Q: What does r²SCAN give for MoNiRhPt (I-4m2)?
A: The Vzz(Rh) is 0.51 ×10²¹ V/m², the Vzz(Pt) is 1.06 ×10²¹ V/m² and the (Vxx − Vyy)/Vzz at the Pt site is 0.00.